Compound; Symmetry; Functional; Density [g/cm³]; Mean distance to the nearest neighbour [Å]; Lattice constant a [Å]; Lattice constant c [Å]; Mean distance from the B site to its 4 nearest neighbours [Å]
chalcopyrite CuBSe2; I-42d, #122; r2SCAN meta-GGA; 5.703; 2.163; 5.289; 9.670; 2.090